At the DFT-r2SCAN level, CoSc9Ga2Ta3Nb9O48 in P2 shows a G-modulus of 74 GPa and a Young's modulus (Y) of 197 GPa.
At the r2SCAN+rVV10 level, trigonal TeSe in No. 152 shows a G-modulus of 13 GPa and a Young's modulus (Y) of 34 GPa.
At the DFT-PBEsol level, triclinic Ba₈Ga₃ in No. 2 shows a G-modulus of 6 GPa and a Young's modulus (Y) of 16 GPa.
At the r2SCAN+rVV10 level, WC-type HfS in P-6m2 shows a G-modulus of 104 GPa and a Young's modulus (Y) of 257 GPa.